Simulation summary

1. W3ZrS7Te (space group P3m1), -0.8% biaxial strain in the (0001) plane: rev-vdW-DF2 calculated energy gap 0.0 eV
2. ordered Sn0.5Si0.5O2 (space group Cc): HSE03 calculated energy gap 4.6 eV
3. Sc3Pd2GaSn3 intermetallic (space group P-6), on the lattice of Sc3Pd2Al3Ga: HSE06 hybrid DFT calculated energy gap 0.0 eV
4. ordered VCl0.5I2.5 (space group Amm2): PBEsol+DMFT calculated energy gap 0.0 eV